DFT results

PBE run on Sb2Te3 (antimony telluride), 2D sheet finished: electron affinity (EA) = 4.3 eV